Simulation summary

Calculations on gaseous MoO2(NMe2) (name: (dimethylamido)dioxomolybdenum) with binary-encounter-Bethe (BEB) theory on Hartree-Fock orbitals with an ωB97M-V threshold (remark: not checked against measurements; Hartree-Fock's electronic state may differ from DFT's) yield a total electron ionization cross section at 10 eV of 0.142 Å², a total electron ionization cross section at 12 eV of 0.393 Å², a total electron ionization cross section at 15 eV of 1.22 Å², a total electron ionization cross section at 20 eV of 3.81 Å², a total electron ionization cross section at 30 eV of 8.12 Å² and a total electron ionization cross section at 50 eV of 12.1 Å².
Calculations on gaseous IrMe(CO)4 (name: tetracarbonyl(methyl)iridium) with binary-encounter-Bethe (BEB) theory on Hartree-Fock orbitals with an ωB97M-V threshold (remark: not checked against measurements; Hartree-Fock's electronic state may differ from DFT's) yield a total electron ionization cross section at 10 eV of 0.325 Å², a total electron ionization cross section at 12 eV of 0.941 Å², a total electron ionization cross section at 15 eV of 2.26 Å², a total electron ionization cross section at 20 eV of 5.04 Å², a total electron ionization cross section at 30 eV of 10.8 Å² and a total electron ionization cross section at 50 eV of 16.2 Å².
With binary-encounter-Bethe (BEB) theory on Hartree-Fock orbitals with an ωB97M-V threshold, we obtain for gaseous W(O)Me (name: methyloxotungsten) (remark: not checked against measurements; Hartree-Fock's electronic state may differ from DFT's) a total electron ionization cross section at 10 eV of 0.221 Å², a total electron ionization cross section at 12 eV of 0.600 Å², a total electron ionization cross section at 15 eV of 1.54 Å², a total electron ionization cross section at 20 eV of 3.67 Å², a total electron ionization cross section at 30 eV of 6.45 Å² and a total electron ionization cross section at 50 eV of 8.65 Å².
Calculations on gaseous TeCl(SMe) (name: chloro(methanethiolato)tellurium) with binary-encounter-Bethe (BEB) theory on Hartree-Fock orbitals with an ωB97M-V threshold (remark: not checked against measurements) yield a total electron ionization cross section at 10 eV of 0.409 Å², a total electron ionization cross section at 12 eV of 1.33 Å², a total electron ionization cross section at 15 eV of 3.31 Å², a total electron ionization cross section at 20 eV of 6.78 Å², a total electron ionization cross section at 30 eV of 11.2 Å² and a total electron ionization cross section at 50 eV of 14.2 Å².
Calculations on gaseous SiHFI2 (name: fluorodiiodosilane) with binary-encounter-Bethe (BEB) theory on Hartree-Fock orbitals with an ωB97M-V threshold (remark: not checked against measurements) yield a total electron ionization cross section at 10 eV of 0.0401 Å², a total electron ionization cross section at 12 eV of 0.990 Å², a total electron ionization cross section at 15 eV of 3.31 Å², a total electron ionization cross section at 20 eV of 6.61 Å², a total electron ionization cross section at 30 eV of 10.7 Å² and a total electron ionization cross section at 50 eV of 13.3 Å².
With binary-encounter-Bethe (BEB) theory on Hartree-Fock orbitals with an ωB97M-V threshold, we obtain for gaseous SiHClI2 (name: chlorodiiodosilane) (remark: not checked against measurements) a total electron ionization cross section at 10 eV of 0.0644 Å², a total electron ionization cross section at 12 eV of 1.09 Å², a total electron ionization cross section at 15 eV of 3.71 Å², a total electron ionization cross section at 20 eV of 7.94 Å², a total electron ionization cross section at 30 eV of 12.9 Å² and a total electron ionization cross section at 50 eV of 16.0 Å².
Calculations on gaseous Mo(PF3)5 (name: pentakis(trifluorophosphine)molybdenum) with binary-encounter-Bethe (BEB) theory on Hartree-Fock orbitals with an ωB97M-V threshold (remark: not checked against measurements; Hartree-Fock's electronic state may differ from DFT's) yield a total electron ionization cross section at 10 eV of 0.430 Å², a total electron ionization cross section at 12 eV of 1.32 Å², a total electron ionization cross section at 15 eV of 2.58 Å², a total electron ionization cross section at 20 eV of 5.17 Å², a total electron ionization cross section at 30 eV of 13.3 Å² and a total electron ionization cross section at 50 eV of 22.9 Å².
With binary-encounter-Bethe (BEB) theory on Hartree-Fock orbitals with an ωB97M-V threshold, we obtain for gaseous CoS (name: cobalt monosulfide) (remark: not checked against measurements; Hartree-Fock's electronic state may differ from DFT's) a total electron ionization cross section at 10 eV of 0.250 Å², a total electron ionization cross section at 12 eV of 0.830 Å², a total electron ionization cross section at 15 eV of 2.02 Å², a total electron ionization cross section at 20 eV of 3.54 Å², a total electron ionization cross section at 30 eV of 5.38 Å² and a total electron ionization cross section at 50 eV of 6.63 Å².